First-principles data

HSE06 hybrid DFT predicts that a (001)-oriented surface of Ir-Rh-Co compound Ir8Rh2Co (space group C2/m, No. 12) (5.8 Å film) has a calculated band gap of 0.00 eV.
BLYP predicts that the (11-20) surface of MgPb3SnS5 (space group R3m) (4.0 Å film) has a calculated band gap of 1.91 eV.
BEEF-vdW gives the Ba-Zn-Sn compound Ba3Zn2Sn4 (space group C2/m, No. 12) a calculated band gap of 0.00 eV.
HSE06+D3(BJ) predicts that a freestanding sheet of In2SSeTe (space group Cm, No. 8) (3 layers) has a calculated band gap of 0.00 eV.